Simulation summary

formula & space group & theory & result \\
\hline
MnTiV4O12 & C2 & r2SCAN+U & largest spin magnetic moment in an atom-centered sphere 4.16 Bohr magnetons \\
MgCrP₂O₇ & No. 14 & r2SCAN+U & largest spin magnetic moment in an atom-centered sphere 3.13 Bohr magnetons; energy by which the best altermagnetic configuration is favored over the best non-altermagnetic one -1.3 meV per magnetic atom \\